Relaxed structures from a DFT study of these cases:
- interstitial O in ScSi (Cmcm)
- interstitial O next to a vacancy of Sc in ScSi (Cmcm)
- off-center O on Si's site in ScSi (Cmcm)

They can include metastable forms and reference structures, such as a clean host or a free molecule. Learned potentials proposed many of the starting structures, and made any amorphous part.

A periodic cell (OSc96Si96), relaxed in r2SCAN:
193
Lattice="15.961 0 0 -7.9805 9.8928 -10.9964 -7.9805 9.8928 10.9964" pbc="T T T"
Si -5.991 10.69 -10.081
Si -1.995 10.691 -10.08
Si 2.001 10.69 -10.081
Si 5.985 10.542 -9.974
Sc -7.991 11.263 -8.256
Sc 4.001 11.263 -8.256
Si 5.985 9.027 -8.194
Si -5.989 9.093 -8.245
Si -1.995 9.093 -8.249
Si 1.999 9.093 -8.245
Sc -3.993 11.264 -8.248
Sc 0.003 11.264 -8.248
Sc -3.991 8.514 -6.415
Sc 0.001 8.514 -6.415
Sc 3.98 8.503 -6.39
Sc 7.991 8.503 -6.39
Si -5.991 10.689 -6.417
Si -1.995 10.685 -6.418
Si 2.001 10.689 -6.417
Si 5.985 10.679 -6.412
Sc -9.976 13.455 -6.409
Sc -5.994 13.459 -6.42
Sc -1.995 13.455 -6.418
Sc 2.004 13.459 -6.42
Si -0.01 4.144 -4.56
Si 3.988 4.144 -4.581
Si 7.982 4.144 -4.581
Si 11.98 4.144 -4.56
Sc -1.995 6.313 -4.575
Sc 1.999 6.324 -4.589
Sc 5.985 6.318 -4.587
Sc 9.972 6.324 -4.589
Si -5.983 9.098 -4.579
Si -1.995 9.095 -4.585
Si 1.992 9.098 -4.579
Si 5.985 9.082 -4.569
Sc -7.983 11.266 -4.582
Sc -3.991 11.268 -4.587
Sc 0.001 11.268 -4.587
Sc 3.993 11.266 -4.582
Si -7.984 14.041 -4.582
Si -3.995 14.034 -4.584
Si 0.004 14.034 -4.584
Si 3.994 14.041 -4.582
Sc 5.985 3.572 -2.75
Si 3.992 5.744 -2.752
Si 7.979 5.744 -2.752
Si -4.001 5.786 -2.766
Si 0.011 5.786 -2.766
Sc -3.991 8.536 -2.752
Sc 0.001 8.536 -2.752
Si -5.987 10.699 -2.751
Si -1.995 10.694 -2.753
Si 1.996 10.699 -2.751
Si -11.971 15.64 -2.751
Si -7.98 15.64 -2.751
Si -3.99 15.632 -2.753
Si 0 15.632 -2.753
Sc 2.002 3.572 -2.747
Sc 9.969 3.572 -2.747
Sc 3.989 8.521 -2.743
Sc 7.982 8.521 -2.743
Si 5.985 10.692 -2.749
Sc -9.976 13.467 -2.749
Sc -5.988 13.466 -2.75
Sc -1.995 13.461 -2.749
Sc 1.998 13.466 -2.75
Sc -1.995 3.525 -2.609
Sc -0.045 1.442 -0.916
Sc 3.992 1.38 -0.916
Sc 7.979 1.38 -0.916
Sc 12.016 1.442 -0.916
O 13.966 2.257 -0.916
Si 3.996 4.154 -0.916
Si 7.975 4.154 -0.916
Si 0.107 4.283 -0.916
Si 11.864 4.283 -0.916
Sc -1.995 6.331 -0.916
Sc 5.985 6.326 -0.916
Sc 2.014 6.354 -0.916
Sc 9.957 6.354 -0.916
Si -5.985 9.113 -0.916
Si -1.995 9.101 -0.916
Si 1.994 9.113 -0.916
Si 5.985 9.107 -0.916
Sc -7.982 11.275 -0.916
Sc -3.99 11.274 -0.916
Sc 0 11.274 -0.916
Sc 3.992 11.275 -0.916
Si -7.981 14.046 -0.916
Si -3.993 14.042 -0.916
Si 0.003 14.042 -0.916
Si 3.991 14.046 -0.916
Sc -9.976 16.217 -0.916
Sc -5.984 16.215 -0.916
Sc -1.995 16.199 -0.916
Sc 1.994 16.215 -0.916
Si -1.995 18.935 -0.916
Sc -1.995 3.525 0.776
Sc 2.002 3.572 0.914
Sc 5.985 3.572 0.918
Sc 9.969 3.572 0.914
Si 3.992 5.744 0.919
Si 7.979 5.744 0.919
Si -4.001 5.786 0.933
Si 0.011 5.786 0.933
Sc -3.991 8.536 0.92
Sc 0.001 8.536 0.92
Sc 3.989 8.521 0.91
Sc 7.982 8.521 0.91
Si -5.987 10.699 0.918
Si -1.995 10.694 0.92
Si 1.996 10.699 0.918
Si 5.985 10.692 0.916
Sc -9.976 13.467 0.916
Sc -5.988 13.466 0.917
Sc -1.995 13.461 0.917
Sc 1.998 13.466 0.917
Si -11.971 15.64 0.918
Si -7.98 15.64 0.918
Si -3.99 15.632 0.92
Si 0 15.632 0.92
Sc -11.975 18.412 0.916
Sc -7.976 18.412 0.916
Sc -3.993 18.403 0.919
Sc 0.003 18.403 0.919
Si -0.01 4.144 2.727
Si 3.988 4.144 2.748
Si 7.982 4.144 2.748
Si 11.98 4.144 2.727
Sc -1.995 6.313 2.742
Si -5.983 9.098 2.746
Si 1.992 9.098 2.746
Si 5.985 9.082 2.737
Sc -7.983 11.266 2.749
Sc 3.993 11.266 2.749
Si -7.984 14.041 2.75
Si 3.994 14.041 2.75
Sc -9.976 16.215 2.749
Sc 1.999 6.324 2.756
Sc 5.985 6.318 2.755
Sc 9.972 6.324 2.756
Si -1.995 9.095 2.752
Sc -3.991 11.268 2.754
Sc 0.001 11.268 2.754
Si -3.995 14.034 2.751
Si 0.004 14.034 2.751
Sc -5.987 16.21 2.753
Sc -1.995 16.18 2.763
Sc 1.997 16.21 2.753
Si -3.985 5.734 4.574
Si -0.005 5.734 4.574
Si 3.988 5.734 4.58
Si 7.983 5.734 4.58
Sc -3.991 8.514 4.582
Sc 0.001 8.514 4.582
Sc 3.98 8.503 4.557
Sc 7.991 8.503 4.557
Si -5.991 10.689 4.584
Si -1.995 10.685 4.585
Si 2.001 10.689 4.584
Si 5.985 10.679 4.579
Sc -9.976 13.455 4.576
Sc -5.994 13.459 4.588
Sc -1.995 13.455 4.585
Sc 2.004 13.459 4.588
Si -11.966 15.627 4.589
Si -7.986 15.627 4.589
Si -3.992 15.627 4.584
Si 0.002 15.627 4.584
Sc -1.995 6.322 6.415
Sc 1.993 6.318 6.411
Sc 5.985 6.288 6.401
Sc 9.977 6.318 6.411
Si 5.985 9.027 6.361
Si -5.989 9.093 6.413
Si -1.995 9.093 6.416
Si 1.999 9.093 6.413
Sc -7.991 11.263 6.423
Sc -3.993 11.264 6.415
Sc 0.003 11.264 6.415
Sc 4.001 11.263 6.423
Si 5.985 10.542 8.141
Sc -3.994 8.519 8.248
Sc 0.004 8.519 8.248
Sc 3.987 8.511 8.244
Sc 7.984 8.511 8.244
Si -5.991 10.69 8.249
Si -1.995 10.691 8.247
Si 2.001 10.69 8.249
Si -5.994 9.102 10.08
Si -1.995 9.098 10.08
Si 2.004 9.102 10.08

A periodic cell (OSc95Si96), relaxed in r2SCAN:
192
Lattice="15.961 0 0 -7.9805 9.8928 -10.9964 -7.9805 9.8928 10.9964" pbc="T T T"
Si -1.997 10.696 -10.082
Si 2.004 10.699 -10.088
Si -5.997 9.116 -8.269
Si -1.998 9.101 -8.253
Si 1.998 9.103 -8.254
Si 5.994 9.105 -8.266
Sc -4.006 11.271 -8.263
Sc 0.003 11.27 -8.251
Sc 4.003 11.273 -8.26
Sc -7.983 11.285 -8.249
Sc -3.996 8.514 -6.422
Sc 0 8.52 -6.418
Sc 3.994 8.521 -6.425
Sc 7.978 8.52 -6.421
Si -5.991 10.692 -6.42
Si -2.001 10.687 -6.421
Si 2.001 10.688 -6.419
Si 5.989 10.692 -6.421
Sc -9.973 13.468 -6.414
Sc -5.987 13.465 -6.412
Sc -1.996 13.457 -6.419
Sc 1.998 13.458 -6.417
Si 4.001 4.147 -4.586
Si 7.981 4.15 -4.584
Sc -1.984 6.275 -4.562
Sc 1.975 6.282 -4.559
Sc 5.986 6.324 -4.58
Sc 9.973 6.326 -4.573
Si -5.989 9.095 -4.587
Si -1.999 9.086 -4.588
Si 2 9.087 -4.587
Si 5.986 9.099 -4.588
Sc -7.981 11.269 -4.584
Sc -3.994 11.261 -4.586
Sc 0 11.263 -4.587
Sc 3.993 11.265 -4.586
Si -7.98 14.045 -4.58
Si -3.991 14.029 -4.58
Si 0.001 14.031 -4.581
Si 3.992 14.034 -4.581
Si 12.03 4.165 -4.544
Si -0.093 4.123 -4.432
O 0.076 2.871 -3.081
Sc 2.027 3.533 -2.751
Sc 0.003 8.541 -2.75
Sc 3.993 8.519 -2.751
Sc 7.976 8.52 -2.751
Si -5.987 10.689 -2.752
Si -1.999 10.685 -2.753
Si 2 10.691 -2.754
Si 5.986 10.692 -2.752
Sc 5.99 3.568 -2.748
Sc 9.957 3.582 -2.747
Si -3.993 5.74 -2.743
Si 3.996 5.741 -2.746
Si 7.972 5.745 -2.748
Si -0.004 5.835 -2.717
Sc -3.991 8.51 -2.749
Sc -9.974 13.46 -2.747
Sc -5.987 13.459 -2.747
Sc -1.995 13.455 -2.744
Sc 1.996 13.459 -2.745
Si -11.971 15.623 -2.747
Si -7.981 15.626 -2.746
Si -3.987 15.618 -2.746
Si -0.001 15.627 -2.746
Sc -0.048 1.549 -1.19
Sc 3.996 1.382 -0.922
Sc 7.98 1.378 -0.919
Sc 11.974 1.386 -0.934
Si 4.004 4.158 -0.903
Si 7.98 4.151 -0.911
Si 12.021 4.172 -0.941
Si -0.032 4.324 -0.852
Sc -2.006 6.315 -0.904
Sc 2.01 6.337 -0.912
Sc 5.985 6.326 -0.916
Sc 9.971 6.328 -0.921
Si -5.988 9.098 -0.918
Si -1.996 9.101 -0.912
Si 2 9.107 -0.914
Si 5.986 9.101 -0.917
Sc -7.981 11.27 -0.918
Sc -3.994 11.267 -0.918
Sc 0.001 11.272 -0.918
Sc 3.994 11.272 -0.918
Si -7.98 14.042 -0.914
Si -3.993 14.036 -0.91
Si 0.001 14.04 -0.907
Si 3.993 14.041 -0.91
Sc -9.978 16.213 -0.918
Sc -5.982 16.214 -0.922
Sc -1.996 16.197 -0.907
Sc 1.996 16.204 -0.912
Si -13.962 18.961 -0.91
Si 1.958 0.82 0.867
Si 13.989 0.825 0.859
Sc -1.982 3.591 0.929
Sc 1.977 3.588 0.893
Sc 5.988 3.576 0.924
Sc 9.985 3.579 0.905
Si -4.002 5.741 0.916
Si 7.982 5.746 0.921
Si 3.991 5.752 0.928
Sc -3.994 8.517 0.916
Sc 0.003 8.548 0.928
Sc 3.994 8.526 0.919
Sc 7.979 8.519 0.915
Si -5.988 10.692 0.915
Si -1.999 10.7 0.918
Si 2.001 10.703 0.917
Si 5.988 10.692 0.917
Sc -9.973 13.469 0.919
Sc -5.991 13.467 0.92
Sc -2.001 13.468 0.93
Sc 2.001 13.47 0.926
Si -11.967 15.64 0.922
Si -3.996 15.636 0.923
Si 0.001 15.643 0.922
Si -7.98 15.651 0.906
Sc -11.974 18.416 0.916
Sc -7.978 18.421 0.902
Sc -3.987 18.417 0.911
Sc -0.004 18.433 0.891
Si 0.014 5.8 0.969
Si 3.982 4.149 2.747
Si 7.985 4.149 2.748
Si 11.973 4.151 2.747
Si -1.995 9.105 2.746
Si 1.998 9.109 2.748
Si 5.989 9.093 2.749
Sc -7.981 11.274 2.745
Sc -9.971 16.23 2.747
Sc -5.993 16.228 2.745
Sc -1.999 16.224 2.745
Sc 1.996 16.225 2.748
Si 0.004 4.165 2.755
Sc -2.005 6.338 2.773
Sc 2.01 6.339 2.78
Sc 5.987 6.325 2.761
Sc 9.973 6.325 2.757
Si -5.988 9.102 2.75
Sc -3.998 11.272 2.755
Sc 0.003 11.278 2.752
Sc 3.999 11.274 2.754
Si -4.012 14.045 2.765
Si 4.003 14.045 2.764
Si -7.981 14.061 2.757
Si 0.004 14.051 2.753
Si -3.992 5.74 4.587
Si 3.993 5.735 4.589
Si 7.982 5.737 4.583
Si 0.002 5.76 4.597
Sc -3.983 8.513 4.571
Sc 0.002 8.523 4.575
Sc 3.985 8.513 4.574
Sc 7.982 8.519 4.583
Si -5.988 10.692 4.596
Si -1.993 10.694 4.579
Si 2.001 10.698 4.584
Si 5.985 10.688 4.604
Sc -9.939 13.468 4.597
Sc -6.037 13.477 4.633
Sc -1.995 13.471 4.577
Sc 2.007 13.474 4.597
Si -11.974 15.63 4.596
Si -4.002 15.642 4.587
Si 0.002 15.641 4.581
Si -7.985 15.662 4.578
Sc -1.996 6.318 6.42
Sc 1.998 6.319 6.425
Sc 5.986 6.291 6.411
Sc 9.976 6.299 6.415
Si -5.968 9.049 6.391
Si 5.973 9.043 6.393
Si -1.992 9.095 6.411
Si 1.994 9.098 6.413
Sc -3.975 11.262 6.41
Sc -0.001 11.268 6.413
Sc 3.986 11.269 6.413
Sc -7.983 11.258 6.496
Sc -3.977 8.492 8.247
Sc 3.975 8.483 8.243
Sc 7.984 8.507 8.238
Si -5.898 10.569 8.24
Si 5.904 10.552 8.227
Si -1.99 10.687 8.245
Si 1.997 10.698 8.243
Sc 0.001 8.516 8.251
Si -1.996 9.099 10.08
Si 1.998 9.102 10.075
Si 5.982 9.071 10.077

A periodic cell (OSc95Si96), relaxed in r2SCAN:
192
Lattice="15.961 0 0 -7.9805 9.8928 -10.9964 -7.9805 9.8928 10.9964" pbc="T T T"
Si -5.994 10.694 -10.083
Si -1.995 10.687 -10.08
Si 2.004 10.694 -10.083
Si 5.985 10.69 -10.087
Si -5.984 9.102 -8.245
Si -1.995 9.095 -8.247
Si 1.994 9.102 -8.245
Si 5.985 9.088 -8.24
Sc -7.983 11.27 -8.246
Sc -3.992 11.268 -8.25
Sc 0.002 11.268 -8.25
Sc 3.992 11.27 -8.246
Si -4.01 5.772 -6.416
Si 0.02 5.772 -6.416
Sc -3.991 8.528 -6.413
Sc 0 8.528 -6.413
Sc 3.99 8.524 -6.412
Sc 7.981 8.524 -6.412
Si -5.986 10.698 -6.415
Si -1.995 10.69 -6.416
Si 1.995 10.698 -6.415
Si 5.985 10.693 -6.416
Sc -9.976 13.472 -6.413
Sc -5.988 13.468 -6.414
Sc -1.995 13.458 -6.415
Sc 1.998 13.468 -6.414
Si 3.995 4.156 -4.583
Si 7.976 4.156 -4.583
Si 0.015 4.259 -4.55
Si 11.956 4.259 -4.55
Sc -1.995 6.303 -4.566
Sc 2.011 6.347 -4.573
Sc 5.985 6.33 -4.579
Sc 9.96 6.347 -4.573
Si -5.985 9.11 -4.581
Si -1.995 9.095 -4.581
Si 1.995 9.11 -4.581
Si 5.985 9.111 -4.585
Sc -7.981 11.278 -4.584
Sc -3.989 11.271 -4.58
Sc -0.001 11.271 -4.58
Sc 3.991 11.278 -4.584
Si -3.995 14.038 -4.581
Si 0.005 14.038 -4.581
Si -7.981 14.051 -4.582
Si 3.99 14.051 -4.582
Sc 5.985 3.573 -2.75
Sc 3.992 8.526 -2.758
Sc 7.979 8.526 -2.758
Si 5.985 10.7 -2.755
Sc 2.02 3.587 -2.749
Sc 9.951 3.587 -2.749
Si 3.999 5.748 -2.748
Si 7.971 5.748 -2.748
Si -4.003 5.775 -2.73
Si 0.012 5.775 -2.73
Sc -3.992 8.525 -2.744
Sc 0.002 8.525 -2.744
Si -5.987 10.698 -2.75
Si -1.995 10.687 -2.745
Si 1.996 10.698 -2.75
Sc -9.976 13.472 -2.75
Sc -5.99 13.466 -2.748
Sc -1.995 13.456 -2.745
Sc 2 13.466 -2.748
Si -11.971 15.643 -2.748
Si -7.98 15.643 -2.748
Si -3.991 15.626 -2.741
Si 0 15.626 -2.741
Si -0.048 4.175 -0.95
Si 12.019 4.175 -0.95
Sc -0.017 1.382 -0.922
Sc 3.991 1.375 -0.915
Sc 7.979 1.375 -0.915
Sc 11.988 1.382 -0.922
Si 3.992 4.146 -0.915
Si 7.978 4.146 -0.915
Sc -1.995 6.296 -0.916
Sc 2.006 6.329 -0.916
Sc 5.985 6.316 -0.928
Sc 9.965 6.329 -0.916
Si -5.987 9.1 -0.921
Si -1.995 9.091 -0.91
Si 1.997 9.1 -0.921
Si 5.985 9.092 -0.937
Sc -7.983 11.271 -0.922
Sc -3.992 11.265 -0.911
Sc 0.001 11.265 -0.911
Sc 3.992 11.271 -0.922
Si -7.983 14.047 -0.915
Si -3.995 14.032 -0.911
Si 0.005 14.032 -0.911
Si 3.993 14.047 -0.915
Sc -9.976 16.219 -0.915
Sc -5.986 16.215 -0.914
Sc -1.995 16.178 -0.894
Sc 1.996 16.215 -0.914
Si -1.995 18.928 -0.873
Sc -1.995 3.573 0.932
Sc 1.985 3.575 0.904
Sc 5.985 3.565 0.917
Sc 9.985 3.575 0.904
Si -4.002 5.736 0.912
Si 0.011 5.736 0.912
Si 3.989 5.733 0.916
Si 7.982 5.733 0.916
Sc -3.996 8.512 0.916
Sc 0.005 8.512 0.916
Sc 3.985 8.501 0.894
Sc 7.986 8.501 0.894
Si -5.994 10.689 0.916
Si -1.995 10.685 0.921
Si 2.004 10.689 0.916
Si 5.985 10.668 0.903
Sc -9.976 13.46 0.91
Sc -5.993 13.462 0.922
Sc -1.995 13.456 0.924
Sc 2.003 13.462 0.922
Si -11.969 15.638 0.92
Si -7.982 15.638 0.92
Si -3.993 15.628 0.92
Si 0.003 15.628 0.92
Sc -11.972 18.411 0.917
Sc -7.979 18.411 0.917
Sc -3.999 18.405 0.934
Sc 0.008 18.405 0.934
Si 3.985 4.145 2.749
Si 7.986 4.145 2.749
Si 0.002 4.152 2.749
Si 11.969 4.152 2.749
Sc 5.985 6.291 2.749
Si 5.985 9.002 2.677
Sc -7.998 11.257 2.735
Sc 4.008 11.257 2.735
Sc -5.981 16.22 2.742
Sc -1.995 16.214 2.742
Sc 1.991 16.22 2.742
Sc -1.995 6.326 2.751
Sc 2.001 6.325 2.754
Sc 9.97 6.325 2.754
Si -5.996 9.099 2.751
Si -1.995 9.094 2.751
Si 2.005 9.099 2.751
Sc -3.997 11.265 2.751
Sc 0.006 11.265 2.751
Si -7.98 14.042 2.765
Si -3.995 14.039 2.755
Si 0.005 14.039 2.755
Si 3.989 14.042 2.765
Sc -9.976 16.212 2.754
Si 5.985 10.603 4.537
Si 3.99 5.744 4.582
Si 7.981 5.744 4.582
Si -3.993 5.752 4.582
Si 0.002 5.752 4.582
Sc -3.997 8.524 4.585
Sc 0.007 8.524 4.585
Sc 4.013 8.544 4.582
Sc 7.958 8.544 4.582
Si -6 10.706 4.585
Si -1.995 10.694 4.58
Si 2.01 10.706 4.585
Sc -9.976 13.493 4.629
Sc -5.989 13.477 4.602
Sc -1.995 13.469 4.58
Sc 1.999 13.477 4.602
Si -3.99 15.641 4.58
Si 0 15.641 4.58
O 5.985 11.839 5.847
Sc -1.995 6.329 6.413
Sc 2 6.328 6.418
Sc 5.985 6.278 6.417
Sc 9.97 6.328 6.418
Si 5.985 8.974 6.435
Si -6.002 9.113 6.417
Si -1.995 9.103 6.414
Si 2.012 9.113 6.417
Sc -8.026 11.331 6.421
Sc -3.988 11.276 6.413
Sc -0.002 11.276 6.413
Sc 4.036 11.331 6.421
Sc -3.996 8.524 8.244
Sc 0.006 8.524 8.244
Si -1.995 10.695 8.247
Sc 3.986 8.504 8.258
Sc 7.985 8.504 8.258
Si 5.985 10.538 8.322
Si -5.995 10.705 8.253
Si 2.005 10.705 8.253
Si -5.988 9.101 10.082
Si -1.995 9.097 10.079
Si 1.998 9.101 10.082

A periodic cell (OSc95Si96), relaxed in r2SCAN:
192
Lattice="15.961 0 0 -7.9805 9.8928 -10.9964 -7.9805 9.8928 10.9964" pbc="T T T"
Si -5.992 10.7 -10.085
Si -1.995 10.696 -10.08
Si -5.989 9.108 -8.25
Si 2.003 9.112 -8.26
Si 5.979 9.1 -8.256
Sc -7.99 11.274 -8.255
Sc -3.992 11.277 -8.251
Sc 0.013 11.273 -8.258
Si -1.994 9.105 -8.248
Sc 3.992 11.282 -8.244
Sc -3.992 8.543 -6.424
Sc 0.006 8.517 -6.419
Sc 3.992 8.521 -6.417
Sc 7.977 8.525 -6.42
Si -5.99 10.697 -6.416
Si -1.989 10.696 -6.418
Si 1.999 10.693 -6.416
Si 5.982 10.693 -6.418
Sc -9.978 13.47 -6.415
Sc -5.987 13.464 -6.42
Sc -1.993 13.463 -6.423
Sc 1.999 13.467 -6.414
Si -0.053 4.17 -4.553
Si 3.991 4.151 -4.586
Si 7.972 4.153 -4.589
Si 12.02 4.29 -4.627
Sc -1.988 6.303 -4.582
Sc 1.999 6.328 -4.575
Sc 5.987 6.325 -4.58
Sc 9.975 6.318 -4.571
Si -5.988 9.098 -4.585
Si -1.993 9.095 -4.587
Si 1.998 9.097 -4.584
Si 5.985 9.1 -4.585
Sc -7.983 11.267 -4.583
Sc -3.99 11.268 -4.582
Sc 0.004 11.264 -4.583
Sc 3.991 11.269 -4.581
Si -7.982 14.034 -4.585
Si -3.991 14.035 -4.586
Si 0.002 14.032 -4.584
Si 3.99 14.043 -4.582
O 11.815 2.7 -2.749
Sc 9.975 3.514 -2.749
Sc 2.015 3.582 -2.749
Sc 5.979 3.567 -2.749
Si 0.003 5.739 -2.749
Si 4 5.744 -2.749
Si 7.977 5.741 -2.749
Si -3.98 5.793 -2.749
Sc -3.992 8.527 -2.749
Sc 0.002 8.51 -2.749
Sc 3.995 8.52 -2.749
Sc 7.977 8.52 -2.749
Si -5.989 10.689 -2.749
Si -1.991 10.684 -2.749
Si 1.997 10.689 -2.749
Si 5.985 10.691 -2.749
Sc -9.978 13.458 -2.749
Sc -5.986 13.456 -2.749
Sc -1.995 13.454 -2.749
Sc 1.997 13.458 -2.749
Si -11.971 15.625 -2.749
Si -7.98 15.616 -2.749
Si -3.99 15.626 -2.749
Si -0.003 15.616 -2.749
Sc 11.991 1.475 -1.113
Sc 0.002 1.382 -0.925
Sc 3.991 1.377 -0.916
Sc 7.968 1.374 -0.92
Si -0.053 4.17 -0.945
Si 3.991 4.151 -0.912
Si 7.972 4.153 -0.91
Si 12.02 4.29 -0.872
Sc -1.988 6.303 -0.916
Sc 1.999 6.328 -0.923
Sc 5.987 6.325 -0.918
Sc 9.975 6.318 -0.927
Si -5.988 9.098 -0.914
Si -1.993 9.095 -0.911
Si 1.998 9.097 -0.915
Si 5.985 9.1 -0.913
Sc -7.983 11.267 -0.916
Sc -3.99 11.268 -0.916
Sc 0.004 11.264 -0.915
Sc 3.991 11.269 -0.917
Si -7.982 14.034 -0.914
Si -3.991 14.035 -0.912
Si 0.002 14.032 -0.914
Si 3.99 14.043 -0.916
Sc -9.974 16.211 -0.921
Sc -5.986 16.194 -0.914
Sc -1.995 16.19 -0.91
Sc 1.992 16.213 -0.925
Si -6 18.943 -0.898
Si -1.987 18.946 -0.906
Si 9.997 0.813 0.88
Si 13.956 0.81 0.877
Sc -2.01 3.583 0.926
Sc 1.986 3.582 0.904
Sc 5.986 3.578 0.922
Sc 10.002 3.588 0.891
Si 0.011 5.74 0.912
Si 3.989 5.749 0.919
Si 7.986 5.75 0.92
Sc -3.992 8.543 0.926
Sc 0.006 8.517 0.921
Sc 3.992 8.521 0.919
Sc 7.977 8.525 0.922
Si -5.99 10.697 0.918
Si -1.989 10.696 0.92
Si 1.999 10.693 0.918
Si 5.982 10.693 0.919
Sc -9.978 13.47 0.917
Sc -5.987 13.464 0.922
Sc -1.993 13.463 0.924
Sc 1.999 13.467 0.916
Si -7.979 15.637 0.914
Si -3.991 15.637 0.918
Si -0.001 15.633 0.914
Si -11.972 15.655 0.903
Sc -11.973 18.418 0.917
Sc -7.984 18.41 0.924
Sc -3.988 18.426 0.903
Sc 0.001 18.412 0.919
Si -3.997 5.803 0.955
Si -0.003 4.153 2.744
Si 3.987 4.155 2.746
Si 7.992 4.152 2.743
Si 11.969 4.168 2.75
Si -1.994 9.105 2.75
Sc 3.992 11.282 2.745
Si 3.988 14.06 2.748
Sc -9.968 16.233 2.73
Sc -5.983 16.224 2.743
Sc -1.994 16.223 2.741
Sc 1.986 16.233 2.723
Sc -1.987 6.34 2.768
Sc 1.998 6.331 2.756
Sc 5.986 6.33 2.757
Sc 9.966 6.341 2.775
Si -5.989 9.108 2.752
Si 2.003 9.112 2.762
Si 5.979 9.1 2.758
Sc -7.99 11.274 2.757
Sc -3.992 11.277 2.753
Sc 0.013 11.273 2.76
Si -7.984 14.046 2.754
Si -3.994 14.048 2.752
Si 0.011 14.045 2.755
Si -11.977 15.695 4.543
Si 0.001 5.744 4.584
Si 3.99 5.744 4.58
Si 7.98 5.74 4.584
Si -3.992 5.762 4.595
Sc -3.993 8.525 4.582
Sc -0.004 8.518 4.575
Sc 3.992 8.533 4.595
Sc 7.982 8.519 4.58
Si -5.992 10.7 4.587
Si -1.995 10.696 4.581
Si 2.016 10.706 4.618
Si 5.976 10.703 4.621
Sc -9.991 13.476 4.572
Sc -5.995 13.474 4.594
Sc -1.995 13.471 4.576
Sc 2.021 13.48 4.608
Si -7.97 15.633 4.586
Si -3.991 15.641 4.579
Si 0.006 15.643 4.578
Sc -1.993 6.318 6.419
Sc 1.995 6.301 6.413
Sc 5.985 6.297 6.408
Sc 9.972 6.32 6.423
Si -5.986 9.101 6.415
Si -1.998 9.097 6.412
Si 1.981 9.05 6.396
Si 5.993 9.053 6.404
Sc -7.979 11.275 6.423
Sc -3.99 11.269 6.414
Sc -0.013 11.267 6.418
Sc 4.011 11.367 6.611
Sc -3.992 8.515 8.247
Sc -0.025 8.476 8.247
Sc 3.984 8.502 8.247
Sc 7.997 8.479 8.247
Si 1.873 10.531 8.247
Si 6.076 10.537 8.247
Si -5.987 10.697 8.247
Si -2.003 10.686 8.247
Si -5.986 9.101 10.079
Si -1.998 9.097 10.083
